Calculated properties

Compound	Symmetry	System	Theory	Remark	Log10 of the solubility in N atoms per host atom (100 °C)	Log10 of the solubility in N atoms per host atom (400 °C)	Log10 of the solubility in N atoms per host atom (800 °C)
gold (Au)	Fm-3m	bound vacancy–nitrogen pair, vacancies in thermal equilibrium, NH3 and H2 partial pressures of 1 bar each, neglecting compound formation	r²SCAN+rVV10 on rescaled r²SCAN geometries	not checked against measurements	-62.8	-33.7	-20.0
elemental tantalum (Ta)	Im-3m	N_i defect, p(N2) = 1 bar, compound formation neglected	r²SCAN+rVV10 on rescaled r²SCAN geometries	the same calculation in r2SCAN missed its lab check on heats of solution; beyond the dilute limit, so only a formal value	37.5	19.0	10.5